DFT results

intermetallic SrLa<sub>5</sub>Au<sub>6</sub> (0 1 0) (#65), film 7.9 angstroms in thickness / HISS / work function 2.9 eV
intermetallic ZrTaIr<sub>2</sub> (1 1 0) (#123), film 4.2 angstroms in thickness / HLE17 / work function 4.4 eV
NbP2 (C2/m), (010) surface, 8.1 Å film / vdW-DF3-opt2 (remark: doubtful) / work function 4.8 eV
GeNiPt<sub>5</sub>Si<sub>2</sub> (1 0 0) (#119), film 5.8 angstroms in thickness / r2SCAN (remark: doubtful: the cell's symmetry or starting geometry may have kept it from a lower structure) / work function 5.0 eV
Nb2Pd (I4/mcm), (101) surface, 6.0 Å film / AM05 / work function 3.9 eV
Sc<sub>3</sub>Se (scandium selenide) (#82), (1 1 0) slab, film 7.8 angstroms in thickness / N12 (remark: doubtful: the result may have an error that comes from the set-up or the analysis) / work function 2.6 eV
Hf<sub>2</sub>S<sub>4</sub>Te<sub>2</sub>V, free-standing 2D crystal / PBEsol / work function 5.3 eV
RuPtP (ruthenium platinum phosphide), (110)-cut slab, around 8 angstroms thick, outermost platinum swapped out for gold / HISS+SOC / work function 4.7 eV